HSE06 run on KNaAl2Si2 [P4mm], Ge substituting for Al, 1 in 16 finished: theoretical maximum bandgap in the neighbourhood of the Fermi energy = 0.207 eV
PBEsol run on BaAuAgGe2 [I-4m2], neutral Au vacancy, 25-atom cell finished: DOS within ~0.4 eV of E_F = 0.395 states/eV per atom